Computed values

Within optB88-vdW//r2SCAN+rVV10, the reaction [C2H5S]* + Ru(tmm)(CO)3 → [C2H5S]Ru(tmm)(CO)2* + CO (Ru(tmm)(CO)3 = tricarbonyl(trimethylenemethane)ruthenium) at a full inhibitor layer of diethyl disulfide (bound by Et2S2 → 2 C2H5S*; 2.8 per nm²) on bare TiN(100) slab (surface cell area 1.78 nm²) (remark: not checked against measurements; other bonds change too) is found to have a reaction energy (from the separated reactants to the adsorbed products) of 1.27 eV and a reaction energy (from the separated reactants to the separated products) of 1.30 eV.